DFT (r2SCAN) gives SnMoHf2 (P4/mmm) an electrons per atom (filled shells, Hf 5d) of 3.0, a band centre from the Fermi level (filled shells, Hf 5d) of -2.28 eV, an electrons per atom (filled shells, Mo 4d) of 5.4, a band centre from the Fermi level (filled shells, Mo 4d) of -1.91 eV, an electrons per atom (filled shells, Sn 5s) of 1.3 and a band centre from the Fermi level (filled shells, Sn 5s) of -8.54 eV.
r2SCAN+rVV10 shifted to the HSE06 gap predicts that ordered Bi2Te0.5S2.5 (C2/m) has a refractive index at long wavelengths of 4.16, an electronic permittivity of 17.3, a refractive index at 589 nm of 3.79, a birefringence at long wavelengths of 0.711, a birefringence at 589 nm of 0.505 and an onset of direct absorption at 1 per μm of 1.15 eV.